r²SCAN predicts that an In atom (neighbours O at 2.10, 2.15, 2.21 and 2.25 Å; H at 1.83 Å; nearest metal In at 3.53 Å; 1.83 Å from the defect) at an O vacancy holding two H (charge 0; as two H on metals; the missing O was bonded to 3 In; nearest metals In at 2.0 Å, In at 2.1 Å, In at 2.2 Å, In at 3.3 Å and Zn at 3.3 Å) in amorphous indium-zinc oxide (5:1 In:Zn) (remark: not checked against measurements; a learned potential made the glass; with the core hole its sign may differ) has an initial-state In 1s core-level shift (CLS) from the mean In binding energy in the defect-free film of 0.30 eV and a ΔEB(In 1s, initial state) with respect to the same site in the defect-free cell of -0.06 eV.

HSE predicts that an O vacancy defect adjacent to Ca replacing Ga in monoclinic Ga2O3 (O site: 3-fold Ga coordination, mean distance 1.91 Å, Ga site: 6-fold O coordination, mean distance 2.00 Å, net moment 0 μB (q = +1) and 1 μB (q = 0)) (remark: one charge is never the lowest (negative U); from an extrapolated curve; such values missed their lab check) has a lattice relaxation energy in charge state 0, starting from the relaxed structure of charge state +1 of 2.28 eV.

r²SCAN predicts that an O atom (bonded to 1 In and 2 Ga; 2.73 Å from the defect) at an O vacancy holding one H (charge +1; as H on metal; the missing O was bonded to 1 In and 2 Ga; nearest metals Ga at 1.9 Å, Ga at 2.5 Å, In at 2.6 Å, In at 2.9 Å and Ga at 3.6 Å) in amorphous In-Ga oxide (In:Ga = 2:1) (remark: such values missed their lab check; a learned potential made the glass) has a ¹⁷O NMR quadrupolar coupling parameter C_Q of 5.49 MHz and a ηQ of 0.16.

r²SCAN gives Al replacing Sc adjacent to Al replacing Sc in cubic Sc2O3 (charge +1, C1 symmetry, atom: the defect's Al with the shorter distance to its nearest O, with 5 O as neighbours) an Einstein frequency along the stiffest axis (all other atoms fixed) of 429 cm-1, a ν̃_E (intermediate-stiffness axis, all other atoms fixed) of 390 cm-1 and an Einstein wavenumber along the softest principal axis (all other atoms fixed) of 366 cm-1.

transition-state theory on r2SCAN+rVV10 with PBEsol's prefactor gives a single Pd adatom on Rh(110) (remark: this method missed its lab check on barriers; the slab's magnetism may be an artefact; the prefactor is assumed, and may be tenfold off) an exchange frequency per pathway with a surface atom at 25 °C of 1.1e-05 s⁻¹, an exchange frequency per pathway with a surface atom at 100 °C of 0.033 s⁻¹, an exchange frequency per pathway with a surface atom at 250 °C of 290 s⁻¹ and an exchange frequency per pathway with a surface atom at 400 °C of 44000 s⁻¹.

HSE predicts that an interstitial Ta atom in α-MoTe2 (remark: a lower state may be missing; this method missed its lab check) has a maximum stable charge state of 1 e and a lowest stable net charge of -1 e.

HSE gives an added N atom (bonded to 2 O at 1.23 to 1.24 Å and 1 In at 2.27 Å; 1.6 Å into the amorphous In2O3 from the interface) at an O vacancy with added N (charge +5; 1.6 Å into the amorphous In2O3 from the interface) in a stack of all-amorphous HfO2-on-In2O3 stack (remark: one small model of the interface; includes a wider rearrangement of the stack; atoms move off their sites) an IAO atomic charge of nitrogen in the electronic ground state of 0.39 e.

LAK on r2SCAN geometries predicts that an O atom (bonded to 2 In and 2 Zn; 3.13 Å from the defect) at interstitial H (charge -1; as H on metal; nearest metals Zn at 1.8 Å, Zn at 1.8 Å, Zn at 2.5 Å, Zn at 2.7 Å and In at 3.0 Å) in amorphous 1:1:2 indium-gallium-zinc oxide (remark: such values missed their lab check; a learned potential made the glass; usually not the lowest form at this charge) has a ¹⁷O NMR quadrupolar coupling parameter C_Q of 1.80 MHz.

r²SCAN gives GaAs (F-43m) with F on 3.12% of the As sites (6.9×10²⁰ cm⁻³) (periodic array of neutral dopants, at the undoped r2SCAN lattice, lowest competing form, site symmetry 3m) (remark: not checked against measurements) an energy relative to the lowest-energy form with site symmetry mm2 of 0.52 eV, an average bond length around F of 2.425 angstrom, a d_min(F–NN) of 2.240 angstrom, a largest distance from F to a nearest neighbor of 2.979 angstrom and a distance of F from the ideal lattice position of 0.94 angstrom.

LAK on r2SCAN geometries gives a Ga atom (bonded to 4 O; 2.87 Å from the defect) at interstitial H (charge -1; as H on metal; nearest metals Ga at 1.6 Å, Zn at 1.8 Å, Ga at 2.8 Å, Ga at 2.9 Å and Ga at 3.0 Å) in amorphous 1:4:1 indium-gallium-zinc oxide (remark: such values missed their lab check; a learned potential made the glass; usually not the lowest form at this charge) a ⁷¹Ga C_Q of 12.1 MHz.

RPBE//rev-vdW-DF2 predicts that the reaction Ni(tmeda)Cl2* → Ni(CH3N(CH3)CH2CHN(CH3)CH3)Cl2* + H* on Al/Ni-terminated NiAl(110) precovered with 11.0 H per nm² (1.64 nm² cell, tmeda: tetramethylethylenediamine) (remark: the surface itself rearranges; may be bound too weakly, as this method favours another spin) has a forward activation barrier from the adsorbed reactant of 3.04 eV, a transition-state energy referenced to the vapor-phase reactant of 2.91 eV and an ETS(covered) − ETS(clean), both relative to the gas phase of 0.36 eV.

r²SCAN predicts that heavily doped SiGe (F-43m) with 3.12% substitution of Si by Mg ([Mg] = 7.3×10²⁰ cm⁻³) (long-range-ordered alloy, regularly spaced neutral dopants, constrained to the pristine r2SCAN cell, no SO coupling) (remark: not checked against measurements) has a local magnetic moment of Mg of 0.00 Bohr magnetons and a magnetic moment on the neighbours of Mg of 0.04 Bohr magnetons.

r2SCAN ΔSCF on r2SCAN+rVV10 geometries gives a surface C atom (bonded to H and 3 Si; level with the adsorbate-free surface's top heavy atom) beside reacted acetylacetone (enol) (split into C5H7O2 (on C and Si) and H (on C)) on clean 4H-SiC(11-20) surface (coverage 0.93 × 10¹⁴ cm⁻²) (remark: other products may be lower) a C 1s core-level binding energy (CLBE, from the surface's pre-adsorption vacuum level, aligned to one measured peak) of 288.55 eV, a C 1s relative binding energy (substrate line set to zero) of 0.75 eV, a C 1s XPS shift due to initial-state effects, measured from the substrate's own peak of 0.49 eV and a final-state contribution to the C 1s core-level shift relative to the substrate peak of 0.26 eV.

RPBE on r2SCAN geometries predicts that Os on Ta's site in Ta4N3 (I4/mmm) (vacancy-ordered rock-salt structure, the lowest of the inequivalent sites) (remark: not checked against measurements) has a heat of solution of osmium (references: bulk Os and bulk Ta) of 2.98 eV.

r2SCAN+rVV10 gives polar o-HfO2 with 6.25% of the cations replaced by Lu and 1.56% of the O sites left vacant as compensation ((001) film, biaxial strain ε = +2%, one quasi-random cation arrangement in a Hf30Lu2O63 cell) an average Born effective charge of Lu of 3.83 e, an average Born effective charge of Hf of 5.16 e and an average Born effective charge of O of -2.58 e.

GGA-PBEsol gives HfO2:(La,V) in the polar Pca2₁ phase, on 9.38% and 9.38% of cation sites respectively (stress-free, single Hf26La3V3O64 special quasirandom structure, lowest-barrier path found without constraints for polarization reversal in 32 formula units) (remark: not checked against measurements; the polar phase is strongly distorted; the path passes a structure below both polar states) a ΔEsw (switching barrier) of 24.7 meV per formula unit.

ωB97M-V/SMD//B3LYP-D4 gives the aqueous cleavage of the Sc-N bond of Sc(OH)2(H2O)-NHSc(OH)2(H2O) (a cluster model of ScN) by acid hydrolysis with H3O⁺ (3 further explicit waters, etchant at 1 mol/L, hydrolysis) (remark: this method missed its lab check; the change with temperature is unreliable; the metal has fewer neighbors than in many solids, so may react far more easily than its film; the metal may hold too few waters; ωB97M-V's barriers on metals are below measured ones; forms with a further bridge, which can be much lower, were left out) a Gibbs energy of activation at 80 °C taken as the largest increase from the reactants or any preceding minimum of 57.0 kJ mol⁻¹, a base-10 logarithm of the per-bond Eyring rate in s⁻¹ at 80 °C and an etchant concentration of 1 mol L⁻¹ of 4.4, a Gibbs energy of activation at 160 °C taken as the largest increase from the reactants or any preceding minimum of 59.5 kJ mol⁻¹ and a base-10 logarithm of the per-bond Eyring rate in s⁻¹ at 160 °C and an etchant concentration of 1 mol L⁻¹ of 5.8.

r2SCAN+rVV10 gives the reaction Y-O + NH3 → Y-NH2 + H-O of one molecule with one Y-O bond in amorphous-phase Y2O3 (one typical site: 2.44 Å bond, attacked Y with 6 O neighbors, leaving O with 4 Y neighbors, angles to the bond 100°, 106° and 142°) (remark: barely checked against measurements; a learned potential made the glass; other bonds change too; probably about 0.2 eV too low, to judge by coupled cluster on molecules; the search is unsure in glasses with a metal; the attacked bond doesn't fully break; counted from a lower form of the glass) an energy of the activated complex relative to the free gas and the bare glass of 1.46 eV.

harmonic transition-state theory on r2SCAN+rVV10//rev-vdW-DF2 predicts that the surface reaction Mo(PF3)2* → Mo(PF3)* + PF3* on tetragonal MoSi2(110) (Mo/Si termination) (remark: the same calculation in rev-vdW-DF2 missed its lab check on barriers; a ligand is bound by another atom than usual; no saddle was found on the path) has a log10 of the rate constant of the forward reaction in s⁻¹ at 200 °C of 11.7, a log10 of the rate constant of the forward reaction in s⁻¹ at 300 °C of 12.0, a log10 of the rate constant of the forward reaction in s⁻¹ at 400 °C of 12.3 and a log₁₀(k_−1/s⁻¹), reverse step, per site with θ = 1 for each reacting adsorbate, T = 300 °C of 9.5.

binary-encounter-Bethe (BEB) theory on G0W0 levels//ωB97X-D3(BJ) predicts that gaseous WClBr2 (name: dibromochlorotungsten) (remark: not checked against measurements) has a Maxwellian EII rate coefficient at kT_e = 2 eV of 6.7e-16 m³/s, a Maxwellian EII rate coefficient at kT_e = 3 eV of 5e-15 m³/s, a Maxwellian EII rate coefficient at kT_e = 5 eV of 3e-14 m³/s and a Maxwellian EII rate coefficient at kT_e = 10 eV of 1.4e-13 m³/s.

RPBE//r2SCAN+rVV10 gives the removal of one surface atom as NO(g) on initially bare cubic TaN(100), after adsorbing 20.8 O per nm² (0.77 nm² cell) (remark: not checked against measurements; a rebuilt layer, which a real surface needn't reach; an upper bound; r2SCAN+rVV10's magnetism here may be an artefact; the slab may be too thin; the starting surface has a lower form) an energy cost of removal at the easiest site found, with any ligands abstracted from the surface of 7.43 eV.

optB88-vdW on rev-vdW-DF2 geometries predicts that an ordered monolayer of the phosphonic acid C10H6F17O3P (R-PO(OH)2 → RPO3H* + ½ H2, R = 1H,1H,2H,2H-perfluorodecyl) on bare WC(0001), ending in W (Γ = 2.28 molecules nm⁻², 1/cell) (remark: not checked against measurements) has an average reaction energy per adsorbate (uncoated surface and gas as reference, negative = favourable) of -3.70 eV.

LAK on r2SCAN geometries gives an O atom (bonded to 2 In and 2 Ga; 3.63 Å from the defect) at an O vacancy (charge +2; the missing O was bonded to 2 In, 1 Ga and 1 Zn; nearest metals In at 2.3 Å, In at 2.5 Å, Ga at 2.5 Å, Zn at 2.5 Å and In at 3.3 Å) in amorphous In-Ga-Zn oxide (In:Ga:Zn = 1:2:1) (remark: such values missed their lab check; a learned potential made the glass) a ¹⁷O NMR quadrupolar coupling parameter C_Q of 1.99 MHz.

harmonic transition-state theory on rev-vdW-DF2 predicts that the reaction TiCpCl3* → Ti(cyclo[CCHCHCHCH])Cl3* + H* on Al-terminated γ-TiAl(110) precovered with 7.3 CH3 per nm² (supercell area of 1.37 nm²) (remark: this method missed its lab check on clean surfaces' barriers; the surface itself rearranges; the layer rearranges into a lower form than its reference; the barrier may be too high, as the path starts above the reactants' lowest state; counts from the reactant's rearranged layer; the top may be too high, as its layer is in a higher form than the reactant's; a lower path, on which other bonds change too, may exist; may be too fast, as any rise to the separated fragments isn't counted) has a log10 of the rate constant of the forward reaction in s⁻¹ at 200 °C of -14.2, a log10 of the rate constant of the forward reaction in s⁻¹ at 300 °C of -9.6 and a log10 of the rate constant of the forward reaction in s⁻¹ at 400 °C of -6.4.